Calculated properties

Formula	Space group	Case	Functional	Result
V2AlC	P63/mmc	La migration by the vacancy mechanism, on Al's site, paired with a vacancy of Al	r2SCAN	La magnetic moment at the saddle point 0 μB; relaxation volume at the saddle point 14.8 Å³; minimum La-V distance at the transition state 2.63 Å; minimum La-Al distance at the transition state 2.96 Å
Si3Ti5	#193	lanthanum diffusion via vacancies, on Ti's site, paired with a vacancy of Ti	r2SCAN	magnetic moment of La in the lowest-energy state 0 μB; defect relaxation volume in the ground state 10.7 Å³; minimum La-Ti distance in the ground state 2.67 Å; minimum La-Si distance in the ground state 2.72 Å